At the r2SCAN+rVV10 with HSE06 band edges level, Li at the Zn position in ZnBeTe$_2$ [Pmn2$_1$] shows a (-1/0) thermodynamic transition level above the valence band edge of 0.06 eV and a (-1/0) thermodynamic transition level below the conduction band edge of 2.51 eV.